Computed values

1. Ni-Co-Cu-Al compound Ni2Co5CuAl8 [Amm2]: BEEF-vdW (remark: doubtful: it includes the strain energy of another functional's geometry) NiCu3Al4–NiCo3Al4 mixing energy (Cmmm endmembers as reference) -1.820 meV/atom